Simulation summary

[HSE06 on r²SCAN geometries] glassy InGaZnO4, O atom (bonded to 1 In and 2 Ga at 1.82 to 2.06 Å), non-defective cell, melt-quench realization 3 (remark: such values missed their lab check; a learned potential made the glass): electric quadrupole coupling constant C_Q of the O-17 nucleus = 4.80 MHz